Calculated properties

1. TiSi [Pnma, No. 62], substitutional gallium on the titanium site (Ga_Ti), chemical-potential range limited by precipitation of the pure elements or by vacancies forming spontaneously, without other compounds as competing phases: DFT-r2SCAN (remark: not checked against measurements) heat of solution of bulk gallium at the Ti-rich limit 3.85 eV, heat of solution of bulk gallium at the Si-rich limit 2.24 eV
2. V2N [P-31m, No. 162], magnesium in an interstitial position (Mg_i): RPBE on r2SCAN geometries (remark: not checked against measurements; it pushes an atom of V off its site) solution energy of Mg relative to bulk Mg 6.58 eV